Calculated properties

Crystal  Symmetry  Functional  Result
AgF₆GeLi  P3̄1c  r2SCAN  frequency of the uppermost Ge NQR line 0.548 MHz; F-site Vzz 13.3 ×10²¹ V/m²; asymmetry parameter η of the F EFG tensor 0.24
Gd-Sn compound Gd₅Sn₃  P6₃/mcm  r2SCAN  abs(m_spin) on Sn (SOC) 0.16 Bohr magnetons; total spin moment (SOC included) 37.97 μB per formula unit
lithium cerium samarium selenide (Li₂CeSmSe₄)  P2/m  r2SCAN  electron effective mass for density of states calculations 0.80 m0; 300 K effective density of conduction-band states NC 1.8e+19 per cm³; ΔE to next CB (same spin) 0.04 eV; valence-band density-of-states effective mass 29 m0; effective density of states at the valence band edge at 300 K 3.9e+21 per cm³; splitting between the top valence band and the next same-spin band 1.30 eV
C4H6CdO6  P-1  r²SCAN+rVV10  44 component of the elastic stiffness tensor in Voigt notation 28.1 GPa; 55 component of the elastic stiffness tensor in Voigt notation 19.7 GPa; 66 component of the elastic stiffness tensor in Voigt notation 9.0 GPa; 14 component of the elastic stiffness tensor in Voigt notation -1.9 GPa; 15 component of the elastic stiffness tensor in Voigt notation -9.0 GPa; 16 component of the elastic stiffness tensor in Voigt notation -0.2 GPa